compound	case	theory	remark	¹¹⁵In isotropic hyperfine constant [MHz]	axial hyperfine parameter b for indium-115 (with A∥ = a + 2b) [MHz]
bixbyite In2O3	(Si(In)–Mg(In)) defect complex, charge +1, spin 1/2, on the In site with 6 O at a mean 2.18 Å and the In site with 6 O at a mean 2.19 Å, about C1 symmetry, nucleus: In with 6 O at 2.12 to 2.29 Å, 2.24 Å from the atom with the most spin	HSE06 hybrid DFT	a lower, rearranged state exists; the isotropic part lacks core polarization	-64.4	-2.58